Simulation summary

r2SCAN+rVV10 predicts that a C atom (in C6H15InN; bonded to 2 H, C and In) of reacted (3-dimethylaminopropyl)dimethylindium (split into C6H15InN (on O) and CH3 (on In)) on bare a-InGaZnO<sub>4</sub> (adsorbate coverage of 0.86 per nm²) (remark: one small patch, and a learned potential made the glass; other products may be lower) has a bond distance R(C–H) of 1.09 Å, a bond distance R(C–C) of 1.53 Å, a bond distance R(C–In) of 2.18 Å and a height relative to the topmost heavy atom of the surface before adsorption of 2.4 Å.